First-principles data

Formula & Space group & System & Theory & Remark & Result \\
\hline
tetragonal Ta-Cr-Ir compound TaCrIr6 & P4/mmm, tetragonal & - & DFT-r2SCAN & - & DOS near E_F (about ±0.2 eV) 0.617 states/eV per atom; spin polarization around the Fermi energy 36.28 %; maximum site-projected spin moment 2.537 μB \\
orthorhombic SiGe2 & Fddd, orthorhombic & - & DFT (LDA) & - & DOS near E_F (about ±0.2 eV) 0.441 states/eV per atom \\
trigonal GaTlSTe & P3m1, trigonal & - & r²SCAN+D3(BJ) & - & DOS near E_F (about ±0.2 eV) 0.082 states/eV per atom \\
MnFe2PtCo2 & Cmmm & - & GAM & doubtful: the cells may differ in a second way, such as a distortion that only some of them made, so their differences needn't come from the stated change & DOS near E_F (about ±0.2 eV) 0.540 states/eV per atom; spin polarization around the Fermi energy -45.42 %; maximum site-projected spin moment 3.647 μB \\
YV2Ru3 & P4/mmm & - & DFT (LDA) & - & DOS near E_F (about ±0.2 eV) 0.884 states/eV per atom \\
tetragonal Ni-Co compound Ni2Co3 & I4/mmm, tetragonal & constrained to the Rh2Co3 lattice & DFT-PBEsol & - & DOS near E_F (about ±0.2 eV) 1.241 states/eV per atom; spin polarization around the Fermi energy -71.98 %; maximum site-projected spin moment 1.758 μB \\
rhombohedral Sc-Co-Zn compound Sc3Co4Zn & R-3m, rhombohedral & - & HLE17 & - & DOS near E_F (about ±0.2 eV) 0.443 states/eV per atom \\
orthorhombic titanium niobium silicide TiNbSi4 & F222, orthorhombic & - & SCAN & - & DOS near E_F (about ±0.2 eV) 0.246 states/eV per atom \\